Calculated properties

thermal ALD Mo on Mo(111), pulse sequence MoO$_2$Cl$_2$ → O$_2$ → H$_2$, doses: 10 Pa for 2 s then 100 Pa for 10 s then 100 Pa for 10 s, with 5 s purges
functional: a mean-field microkinetic model on RPBE//rev-vdW-DF2 (worse than guessing on published processes)
remark: this model missed its lab check; saturation is unsure, as dense layers rebuild the surface; etching, with solid Mo4O11 favoured; that may be false, as this functional puts deposition too far uphill; etching may be this functional's error
net GPC (Mo, 400 °C): -4.5 atoms/nm²